Simulation summary

With r²SCAN, we obtain for trigonal lead(II) metavanadate (space group P-31m) (remark: or more) an electron effective mass in the heaviest direction of 50 m_e.
Calculations on monoclinic AsGa3S3 (space group Pc) with r²SCAN yield an electron effective mass in the heaviest direction of 0.26 m_e, an energy of the next band above the CBM at the same k-point, relative to the CBM of 0.64 eV, a m*_DOS,h of 1.98 m_e, a hole effective mass in the lightest direction of 0.56 m_e, a hole effective mass in the heaviest direction of 5.44 m_e and a splitting between the top two valence bands at the VBM of 0.22 eV.
Calculations on monoclinic Li10O10PbSi2 (space group C2/m) with r²SCAN (remark: or more) yield an electron effective mass in the heaviest direction of 50 m_e and a hole effective mass in the heaviest direction of 50 m_e.
With r2SCAN+D4, we obtain for tetragonal molybdic anhydride (space group I4mm) (remark: or more) an electron effective mass in the heaviest direction of 50 m_e and a hole effective mass in the heaviest direction of 50 m_e.
With r2SCAN+rVV10, we obtain for monoclinic Cl2GeNa2Se (space group P2_1/m) (remark: or more) an electron effective mass in the heaviest direction of 50 m_e and a hole effective mass in the heaviest direction of 50 m_e.
With r2SCAN+rVV10, we obtain for hexagonal KrS4W2 (space group P-6m2) (remark: or more) an electron effective mass in the heaviest direction of 50 m_e.
Calculations on monoclinic O9Ti4Tl2 (space group C2/m) with r²SCAN (remark: or more) yield an electron effective mass in the heaviest direction of 50 m_e.
With r²SCAN, we obtain for Dion–Jacobson rubidium calcium tantalate (remark: or more) an electron effective mass in the heaviest direction of 50 m_e and a hole effective mass in the heaviest direction of 50 m_e.